{"formula": "CuAuBr6", "sg": "#148", "case": "-2% biaxial strain parallel to (0001)", "xc": "r²SCAN", "volume [Å³/atom]": 26.3}
{"formula": "VTi2HfN4", "sg": "#8", "xc": "HSE06", "remark": "doubtful: it includes the strain energy of another functional's geometry", "formation energy [eV/atom]": -1.66}
{"formula": "Hg2SrBaP2", "sg": "#164", "xc": "MACE-MPA-0 (machine-learned potential)", "elastic constant C44 [GPa]": 22.44, "Poisson's ratio (Hill average)": 0.360, "longitudinal speed of sound in a polycrystal [km/s]": 2.878, "transverse speed of sound in a polycrystal [km/s]": 1.347, "elastic Debye temperature [K]": 148.0}
{"formula": "InKSe2", "sg": "#122", "xc": "PET-OMAD-S (machine-learned potential)", "formation energy [eV/atom]": -0.84}
{"formula": "WAg4O5", "sg": "#87", "xc": "PET-OMAD-S (machine-learned potential)", "remark": "without LO-TO splitting", "highest zone-center phonon frequency [cm-1]": 696}
{"formula": "CI3F", "sg": "#62", "case": "4.5 GPa", "xc": "LDA", "remark": "doubtful", "mean electron effective mass [m_e]": 1.28}
{"formula": "CoAsO4", "sg": "P2/m", "xc": "PBE0", "calculated band gap [eV]": 4.93}
{"formula": "Bi6TeO12", "sg": "#148", "xc": "LDA", "mean electron effective mass [m_e]": 0.94}
{"formula": "Pd9Co2Mn", "sg": "#123", "case": "in the MnCo2Ni9 lattice", "xc": "PBEsol", "elastic constant C13 [GPa]": 583.5, "elastic constant C33 [GPa]": 795.4, "elastic constant C44 [GPa]": 304.1, "largest spin moment on one atom [μB]": 3.100, "Poisson's ratio (Hill average)": 0.361, "longitudinal speed of sound in a polycrystal [km/s]": 7.952}
{"formula": "PbAl2MgO6", "sg": "#146", "xc": "PBEsol", "mean electron effective mass [m_e]": 0.32}
{"formula": "NiLiI4", "sg": "#10", "xc": "HSE06", "net magnetic moment [μB/atom]": 0.18}
{"formula": "FeMnCsCl6", "sg": "#162", "xc": "MACE-MPA-0 (machine-learned potential)", "volume [Å³/atom]": 32.6}
{"formula": "Hf3Pb4O10", "sg": "#139", "case": "in the Ba4Hf3O10 lattice", "xc": "r²SCAN", "mean electron effective mass [m_e]": 0.42}
{"formula": "pyrite-type PtN2", "case": "-0.5% biaxial strain parallel to (111)", "xc": "PBEsol", "hole mass (harmonic mean over directions) [m_e]": 0.274, "energy relative to the unstrained cell [meV/atom]": 0.784, "mean in-plane stress, positive in tension [GPa]": -2.744}
{"formula": "CdSbP", "sg": "#5", "xc": "PET-OMat-S (machine-learned potential)", "remark": "without LO-TO splitting", "highest zone-center phonon frequency [cm-1]": 413}
{"formula": "HgZnSeTe", "sg": "#25", "xc": "PBEsol", "formation energy [eV/atom]": -0.32}